## YAuCuSi₂ (I-4m2)
GGA-PBEsol results
ρλ perpendicular to the c-axis: 19.40 10⁻¹⁶ Ω m²
(ρλ)_c: 20.42 10⁻¹⁶ Ω m²
isotropic Poisson ratio (VRH): 0.282
polycrystalline longitudinal sound velocity: 5.191 km/s
shear sound speed (polycrystalline): 2.860 km/s
Debye characteristic temperature from elastic data: 372.0 K

## Sr₂MgN₆C₆O₆ (R-3)
r2SCAN+D3(BJ)-ATM results
formation energy per atom: -1.37 eV/atom

## Zn4SSe2Te (Cmmm)
SevenNet-l3i5 (machine-learned potential) results
remark: without LO-TO splitting
highest-frequency Γ mode without LO–TO splitting: 175 1/cm

## HfSn₂Se₆ (P-3m1)
rVV10 results
calculated Eg^dir: 0.735 eV

## Ta₂Os (P-3m1)
HSE results
B0: 282 GPa

## PtNiGeSi (Pmc21)
HSE results
formation energy per atom: -0.54 eV/atom

## ordered Ba₀.₂₅Ca₀.₇₅Ge₂ (R32)
GGA-PBEsol results
lowest optical-branch frequency at the BZ center (negative for an imaginary mode): -38.78 1/cm

## Zr₃C (Immm)
GGA-PBEsol results
remark: without LO-TO splitting
highest-frequency Γ mode without LO–TO splitting: 584 1/cm

## PbZn3Se2Te2 (Cm)
HSE results
formation energy per atom: -0.57 eV/atom

## Ga₆N₂P₃As (P3m1), (0001) in-plane biaxial strain of +2%
LDA results
calculated Eg: 0.00 eV

## SrTlB₂O₆ (R-3)
MACE-MPA-0 (machine-learned potential) results
B0: 72 GPa

## In₄GaBAs₆ (C222)
PET-OMat-S (machine-learned potential) results
Hill shear modulus: 30.25 GPa
modulus of elasticity (Hill average): 76.81 GPa
isotropic Poisson ratio (VRH): 0.270
empirically estimated Vickers hardness: 4.567 GPa
polycrystalline longitudinal sound velocity: 4.229 km/s
shear sound speed (polycrystalline): 2.375 km/s